DFT results

[DFT (PBEsol)] Al3NiRu2 in P4/mmm, #123: volume = 12.7 Å³ per atom
[PET-MAD-S 1.6+D3(BJ) (machine-learned potential)] cubic perovskite CsCdF3 in Pm-3m: volume = 17.7 Å³ per atom